Simulation summary

Calculations on Mg₅Ir₃ in Cmmm with r²SCAN yield a mean Bader charge (Mg) of 1.56 e and a mean Bader charge (Ir) of -2.60 e.